Calculated properties

| crystal | symmetry | method | result |
|---|---|---|---|
| Mg₈RuPt₂ | Immm, no. 71 | r²SCAN | ρ × λ (worst axis) 26.2 ×10⁻¹⁶ Ω m² |
| Pd8Zn3P2 | Cmmm | r²SCAN | ρ × λ (worst axis) 24.5 ×10⁻¹⁶ Ω m² |
| La₅Ga₂Ge₅ | C2/m, no. 12 | r²SCAN | ρ × λ (worst axis) 46.6 ×10⁻¹⁶ Ω m² |
| CaCo₂Zn | R3m, no. 160 | r²SCAN | ρ × λ (worst axis) 43.7 ×10⁻¹⁶ Ω m²; current spin polarization 51 % |
| Zr2TiTe6 | C2/m | r2SCAN+rVV10 | ρ × λ (worst axis) 93.9 ×10⁻¹⁶ Ω m² |
| Mg₅NiAu₆ | Immm, no. 71 | r²SCAN | ρ × λ (worst axis) 12.9 ×10⁻¹⁶ Ω m² |
| Ti5TaFe6 | Cmmm | r²SCAN | ρ × λ (worst axis) 14.1 ×10⁻¹⁶ Ω m²; current spin polarization 38 % |
| Cr₂Pd₄Pt₃ | C2/m, no. 12 | r²SCAN | ρ × λ (worst axis) 14.6 ×10⁻¹⁶ Ω m² |
| ZrPdAg | P6₃/mmc, no. 194 | r²SCAN | ρ × λ (worst axis) 17.4 ×10⁻¹⁶ Ω m² |
| Zn3Ga2Al3 | Cmcm | r²SCAN | ρ × λ (worst axis) 12.3 ×10⁻¹⁶ Ω m² |
| Ba₂AgZn₃ | Cm, no. 8 | r²SCAN | ρ × λ (worst axis) 19.1 ×10⁻¹⁶ Ω m² |
| K₂Sc₂Bi₂S | I4/mmm, no. 139 | r2SCAN+rVV10 | ρ × λ (worst axis) 110 ×10⁻¹⁶ Ω m² |
| BaGaSn₂ | P2₁/m, no. 11 | r²SCAN | ρ × λ (worst axis) 172 ×10⁻¹⁶ Ω m² |
| Ta₂WCr | P4/mmm, no. 123 | r²SCAN | ρ × λ (worst axis) 14.4 ×10⁻¹⁶ Ω m² |
| LaAgO₃ | R-3c, no. 167 | r²SCAN | ρ × λ (worst axis) 49.7 ×10⁻¹⁶ Ω m² |
| Y₃ScTe₄ | Cmmm, no. 65 | r2SCAN+rVV10 | ρ × λ (worst axis) 13.6 ×10⁻¹⁶ Ω m² |
| Ba₂Sr₂Ga₃ | C2/m, no. 12 | r²SCAN | ρ × λ (worst axis) 82.9 ×10⁻¹⁶ Ω m² |
| Sr2PtAgSn2 | Pmc21 | r²SCAN | ρ × λ (worst axis) 35.3 ×10⁻¹⁶ Ω m² |
| YMoN2 | Pnma | r²SCAN | ρ × λ (worst axis) 86.9 ×10⁻¹⁶ Ω m² |
| ZrSn | Pnma, no. 62 | r²SCAN | ρ × λ (worst axis) 57.0 ×10⁻¹⁶ Ω m² |
| Y6NiS5 | C2/m | r²SCAN | ρ × λ (worst axis) 60.1 ×10⁻¹⁶ Ω m² |
| La₁₂Ni₅Bi | Immm, no. 71 | r²SCAN | ρ × λ (worst axis) 35.6 ×10⁻¹⁶ Ω m² |
| LiNi₃Si | Cmcm, no. 63 | r²SCAN | ρ × λ (worst axis) 12.6 ×10⁻¹⁶ Ω m² |
| YCo | Pnma, no. 62 | r²SCAN | ρ × λ (worst axis) 53.2 ×10⁻¹⁶ Ω m² |